formula & space group & theory & volume [Å3/atom] \\
\hline
IrRhNi2Al4 & R-3m & r²SCAN+rVV10 & 12.6 \\
TaV3Pt8Ni4 & I222 & r2SCAN meta-GGA & 13.8 \\
Bi2TaNbO8 & P2 & MACE-MPA-0+D3(BJ) (machine-learned potential) & 13.5 \\
Mg2AuAg & Fm-3m & DFT (PBEsol) & 17.4 \\
Cu2CaSiTe4 & Fmm2 & r2SCAN meta-GGA & 29.6 \\
HfTiIr2Ni4Ge4 & I4mm & SevenNet-0 (machine-learned potential) & 14.1 \\
Sc2PdAg & Fm-3m & r2SCAN meta-GGA & 18.8 \\
ScTaCo2Bi2 & Pmn21 & r²SCAN+rVV10 & 18.7 \\